Computed values

formula  space group  case  functional  remark  result
2H-AlN  -  point defect Ta_i, defect charge of +5  HSE06  -  distance from Ta to N (the 3 nearest N) 1.95 Å; stretching force constant between Ta and N (the 3 nearest N) 15.4 eV/Å²; distance from Ta to N (the 4th to 6th nearest N) 2.35 Å; stretching force constant between Ta and N (the 4th to 6th nearest N) -1.8 eV/Å²
wurtzite GaN  P63mc  Ta on Ga's site, charge +2  PBEsol  from a small supercell, whose images affect the defect strongly  distance from Ta to N (the 4 nearest N) 1.95 Å; stretching force constant between Ta and N (the 4 nearest N) 19.0 eV/Å²